Calculated properties

DD-r²SCAN predicts that the Ag interstitial in monoclinic HfO₂ in P2₁/c (spin magnetic moments of 1 and 0 μB in charge states 0 and -1, respectively) (remark: one charge is never the lowest (negative U); the host also self-traps holes; such values missed their lab check) has a vertical emission energy for recombination of a valence band hole with the defect in charge state -1 of 3.64 eV and a vertical hole photoionization energy of the defect in charge state 0 of 6.23 eV.